Computed values

* decomposition of adsorbed CHC(O)O to adsorbed CO₂ and adsorbed CH on the Ir(111) surface: r²SCAN+rVV10//rev-vdW-DF2 (remark: the same calculation in rev-vdW-DF2 missed its lab check) transition-state energy relative to the adsorbed reactant 0.59 eV
* reaction SiCl3* → SiCl2* + Cl* on Si-terminated ZrSi2(021) (axes c < a < b): RPBE//rev-vdW-DF2 (remark: the barrier may be too low, as DFT didn't follow the whole path) transition-state energy relative to the adsorbed reactant 0.50 eV
* the reaction Ru(acac)3* → Ru(CH3C(O)CHC(CH2)O)(acac)2* + H* on Ru(0001) precovered with 1.3 acac per nm², 1.59 nm² cell, acac: acetylacetonate: r²SCAN+rVV10//rev-vdW-DF2 (remark: the same calculation in rev-vdW-DF2 missed its lab check on clean surfaces' barriers) transition-state energy relative to the adsorbed reactant 0.09 eV, change in apparent activation energy relative to the clean surface, both measured from the gas phase 0.85 eV
* transfer of the cyclic CCHCHCHCH ligand from adsorbed Mo(cyclo[CCHCHCHCH])(CO)₂(NO) to the Mo(110) surface, giving Mo(CO)₂(NO)* and cyclo[CCHCHCHCH]*: optB88-vdW//rev-vdW-DF2 (remark: the same calculation in rev-vdW-DF2 missed its lab check; a ligand is bound by another atom than usual; the barrier may be far too high, as the path may not begin at the reactant's lowest pose; DFT didn't follow the whole path) transition-state energy relative to the adsorbed reactant 2.66 eV
* elementary step CH₃N(C)CH₂CH₂N(C)CH₃* → CH₃N(C)CH₂CH₂N(C)CH₂* + H* at the Al/Co-terminated (110) surface of CoAl: r²SCAN+rVV10//rev-vdW-DF2 (remark: the same calculation in rev-vdW-DF2 missed its lab check; the slab's lower magnetic state isn't used) transition-state energy relative to the adsorbed reactant 1.26 eV
* the reaction N2H4* → 2 NH2* on Rh(111) precovered with 4.0 Cl per nm², 1.01 nm² cell: r²SCAN+rVV10//rev-vdW-DF2 (remark: the same calculation in rev-vdW-DF2 missed its lab check on clean surfaces' barriers; the slab's lower magnetic state isn't used) transition-state energy relative to the adsorbed reactant 0.60 eV, E_a,rev (from separately adsorbed products) 1.71 eV, change in apparent activation energy relative to the clean surface, both measured from the gas phase -0.01 eV
* bond scission of adsorbed CH₃CH₂OH that gives CH₂CH₂OH* and H* on copper (111): r²SCAN+rVV10//rev-vdW-DF2 (remark: the same calculation in rev-vdW-DF2 missed its lab check) transition-state energy relative to the adsorbed reactant 1.36 eV, TS energy vs. gas-phase reactant 0.70 eV
* the reaction cyclo[CH(SiI)CHCHCHCH]* → cyclo[CH(Si)CHCHCHCH]* + I* on Ni/Si-terminated NiSi(111): optB88-vdW//rev-vdW-DF2 (remark: the same calculation in rev-vdW-DF2 missed its lab check; the surface itself rearranges) transition-state energy relative to the adsorbed reactant 0.27 eV
* reaction CoCp(CO)2* → Co(CO)2* + (Cp)* on Si-terminated CoSi2(111): RPBE//rev-vdW-DF2 (remark: DFT didn't follow the whole path) transition-state energy relative to the adsorbed reactant 0.81 eV, TS energy vs. gas-phase reactant 0.86 eV
* the reaction Al(CH3)2ClI* → Al(CH3)2I* + Cl* on Al-terminated Al3Ta(110): RPBE//rev-vdW-DF2 (remark: an earlier saddle may be higher) transition-state energy relative to the adsorbed reactant 0.72 eV
* SiH₃N(CH₃)₂(a) → N(CH₃)₂(a) + SiH₃(a) on the (110) face of CsCl-prototype RuSi terminated by both Ru and Si: optB88-vdW//rev-vdW-DF2 (remark: the same calculation in rev-vdW-DF2 missed its lab check; the saddle has no imaginary mode on a rigid slab; it probably has a faster way to split) transition-state energy relative to the adsorbed reactant 1.02 eV, TS energy vs. gas-phase reactant -0.92 eV
* the reaction CH3CCH* → CH2CCH* + H* on Al/Sc-terminated Al3Sc(111): r²SCAN+rVV10//rev-vdW-DF2 (remark: the same calculation in rev-vdW-DF2 missed its lab check) transition-state energy relative to the adsorbed reactant 1.07 eV, TS energy vs. gas-phase reactant -1.30 eV
* the reaction cyclo[CCCH2CCCHCHCH]* → CH2CCCHCHCHCC* on Al/Ir-terminated IrAl(110): RPBE//rev-vdW-DF2 (remark: the barrier may be too low, as DFT didn't follow the whole path) transition-state energy relative to the adsorbed reactant 1.05 eV
* CH₂OH* dissociation to CHOH* + H* over ε-TaN(101̄1) with N termination: RPBE//rev-vdW-DF2 transition-state energy relative to the adsorbed reactant 0.84 eV
* elementary step cyclo[CH(SiCl)CHCHCHCH]* → C5H5* + SiCl* on C49-TiSi₂(021) (Si termination, cell axes a < c < b): r²SCAN+rVV10//rev-vdW-DF2 (remark: the same calculation in rev-vdW-DF2 missed its lab check) transition-state energy relative to the adsorbed reactant 0.77 eV
* reaction Me-amd* → CH3NC(CH3)NCH2* + H* on Co/Si-terminated CoSi(100), Me-amd: N,N'-dimethylacetamidinate: rev-vdW-DF2 (remark: this method missed its lab check) transition-state energy relative to the adsorbed reactant 0.72 eV
* MoCl_ad → Mo_ad + Cl_ad on MoSi₂(101̄1) (hexagonal, Si termination): RPBE//rev-vdW-DF2 transition-state energy relative to the adsorbed reactant 1.33 eV
* the reaction CH2NH* → CHNH* + H* on Si-terminated PtSi(011) (axes b < a < c): rev-vdW-DF2 (remark: this method missed its lab check) transition-state energy relative to the adsorbed reactant 1.14 eV, TS energy vs. gas-phase reactant -0.88 eV
* bond scission of adsorbed SiCl(CH₃)₃ that gives Si(CH₃)₃* and Cl* on tungsten (110): optB88-vdW//rev-vdW-DF2 (remark: the same calculation in rev-vdW-DF2 missed its lab check) transition-state energy relative to the adsorbed reactant 0.52 eV, TS energy vs. gas-phase reactant -0.23 eV
* reaction Al(N(CH3)2)2(acac)* → Al(N(CH3)2)(acac)* + N(CH3)2* on Al-terminated RuAl(100), acac: acetylacetonate: r²SCAN+rVV10//rev-vdW-DF2 (remark: the same calculation in rev-vdW-DF2 missed its lab check; the program warned about an electronic state) transition-state energy relative to the adsorbed reactant 0.31 eV, TS energy vs. gas-phase reactant -3.15 eV
* reaction Mo((CH3)3CN)2(NH)* → Mo((CH3)3CN)(NH)* + (CH3)3CN* on Mo/N-terminated β-Mo2N(001): r²SCAN+rVV10//rev-vdW-DF2 (remark: the same calculation in rev-vdW-DF2 missed its lab check; the program warned about an electronic state) transition-state energy relative to the adsorbed reactant 1.20 eV
* the reaction CH2CHCH* → C2H2* + CH2* on Si-terminated IrSi(011) (axes b < a < c): r²SCAN+rVV10//rev-vdW-DF2 (remark: the same calculation in rev-vdW-DF2 missed its lab check) transition-state energy relative to the adsorbed reactant 1.60 eV
* the reaction CH2CN* → CH2* + CN* on Ni-terminated δ-Ni2Si(100) (axes b < a < c): optB88-vdW//rev-vdW-DF2 (remark: the same calculation in rev-vdW-DF2 missed its lab check) transition-state energy relative to the adsorbed reactant 1.13 eV
* decomposition of adsorbed SiHN(CH₃)₂ to adsorbed SiN(CH₃)₂ and adsorbed H on silicon-terminated TiSi(210) (indexed with b < c < a): RPBE//rev-vdW-DF2 transition-state energy relative to the adsorbed reactant 0.61 eV